[r2SCAN with half a core hole] amorphous InGaZnO4 of low density (4.75 g/cm³), O atom (neighbours Ga at 1.82 Å (which has 4 O), Zn at 1.86 Å (3 O), Zn at 1.88 Å (3 O); 3.32 Å from the defect) at an O vacancy (charge 0; the missing O was bonded to 1 In, 1 Ga and 1 Zn; nearest metals In at 1.7 Å, Ga at 1.7 Å, Zn at 2.4 Å, Ga at 3.0 Å and Zn at 3.7 Å) (remark: such values missed their lab check; a learned potential made the glass): O K-edge absorption onset shift relative to the same atom without the defect = 0.01 eV, O K-edge NEXAFS centroid shift referenced to the same atom without the defect = 0.07 eV